{"formula": "aqueous species Si(C9H6NO)(OH)4⁻", "case": "trigonal bipyramidal, singlet, ligand bound by 1 phenolic O; ligand, in any protonation state: 8-hydroxyquinolinate", "xc": "ωB97M-V/SMD//B3LYP-D4 with no outer waters", "IAO net charge q(Si) [e]": 1.86, "intrinsic atomic orbital charge on the 8-hydroxyquinolinate ligand [e]": -0.65, "IAO charge per coordinated OH group (avg.) [e]": -0.55, "IAO charge on the most positive H [e]": 0.398}